Calculated properties

At the r2SCAN+rVV10 level, RbTi2HTe2 (P4/mmm) shows a bulk modulus of 42 GPa.